Simulation summary

Task: estimate the harmonic transition-state theory on rev-vdW-DF2 result for the dissociation of adsorbed CH3CH2I into adsorbed CH3CHI and H on F-precovered Mo(110) (10.7 F atoms per nm²) (supercell area of 1.12 nm²) (remark: this method missed its lab check on clean surfaces' barriers; the layer rearranges into a higher form than its reference, and a lower one may exist; an adsorbed state may be short-lived; the layer has a lower arrangement that the search missed).
Answer: 300 °C reverse rate constant per site at unit coverages, log10(k/s⁻¹) 3.4